- Fe3CoB4 (space group Pm), double counting: fixed, bands: r2scan, kelvin: 1200: r2SCAN+DMFT at 1200 K with a fixed double counting, paramagnetic, with an assumed rate for phonons paramagnetic-state electrical resistivity at 1200 K from dynamical mean-field theory 163 uOhm cm, Seebeck coefficient S of the paramagnetic phase at T = 1200 K from DMFT 35 μV/K